Simulation summary

Within r²SCAN+rVV10, Nb3Sn(100) grown on BaSe(100) is found to have a shortest film–substrate distance of 2.62 Å and an interfacial dipole of 1.18 eV. Within r²SCAN+rVV10, IrSi(010) grown on BaZnF4(010) is found to have a shortest film–substrate distance of 1.76 Å and an interfacial dipole of 1.93 eV. NbRu(101) grown on NaH(100) was studied in r²SCAN+rVV10, where its shortest film–substrate distance equals 1.94 Å and its interfacial dipole equals 2.97 eV. Within r²SCAN+rVV10, Ta5B6(010) grown on Ni2Ge(100) is found to have a shortest film–substrate distance of 2.01 Å.